DFT results

Compound	Space group	Method	Remark	Result
GaNpO4(OH)2	P-1	r2SCAN	-	energy above the hull (EAH) 84 meV atom⁻¹; cohesion energy 4.85 eV/atom; crystallographic density D_x 6.36 g cm⁻³; SOC-corrected formation energy -1.986 eV/atom
RbHgF4	C2/c	HSE06	-	calculated E_g (direct) 2.32 eV; calculated energy gap including spin-orbit interaction 2.28 eV
CsInCl2F2	P4/mmm	r2SCAN+SOC	-	spin-orbit-induced spin splitting in the valence band 0.00 meV; spin-splitting parameter α of the valence band 0.00 eV Å; SOC-induced conduction-band spin splitting 0.00 meV; coefficient α of the linear-in-k spin splitting in the conduction band 0.00 eV Å
Sr8Mg2Zn	C2/m	r2SCAN	-	atomic volume 44 Å³ per atom
Na2CS3 (sodium trithiocarbonate)	C2/c	r2SCAN	-	atomic volume 21 Å³ per atom
ordered Rb2Ge0.5Si0.5Se3	Cm	r2SCAN+rVV10	-	valence-band separation E_v1 − E_v2 0.07 eV
Sc3OsZn2	Cmmm	r2SCAN	-	avg. Bader vol. (Sc) 11.2 Å³; avg. Bader vol. (Os) 28.2 Å³; avg. Bader vol. (Zn) 22.5 Å³
TlCu2S2	I4/mmm	r2SCAN	-	ε_1 at 633 nm 9.7; imaginary part of the dielectric constant at a wavelength of 633 nm 1.6
InF2	C2/m	r2SCAN	-	nearest-neighbour In–F distance 2.08 angstrom
MnCoRhZn	F-43m	r2SCAN	-	maximum sphere-projected spin moment 3.59 Bohr magnetons
K3PbMg2Cl9	P-3m1	r2SCAN	-	band gap E_g neglecting spin-orbit coupling (r2SCAN) 4.76 eV
TlMnVBr6	C2	r2SCAN+U+rVV10	-	saturation magnetisation μ_0M_s 0.29 T
RbHf2Br9	P2/c	r2SCAN+rVV10 shifted to the HSE06 gap	-	long-wavelength index of refraction 1.96; optical permittivity ε_opt 3.86; n at 589 nm 2.03; long-wavelength Δn 0.012; refractive-index anisotropy at 589 nm 0.014; Abbe no. 20
Sc3Ir4Si4	Immm	r2SCAN	-	C_abs/V of a small sphere in water (400–700 nm) 13 μm²/μm³; C_abs/V of a small sphere in water (700–1350 nm) 5.6 μm²/μm³
Bi2MnCl8	C2/m	r2SCAN+U+rVV10	-	occupied Cl 3p band center relative to the valence band maximum -2.32 eV
YBiRuO6	P-31c	r2SCAN	metallic, and in good metals electrons carry most of the heat	B/G ratio 1.68; longitudinal sound velocity 5.28 km/s; shear-wave speed c_s 3.04 km/s; mean sound velocity v_m 3.38 km/s; Debye temperature 424 K; amorphous limit of the lattice thermal conductivity 1.1 W/(m·K)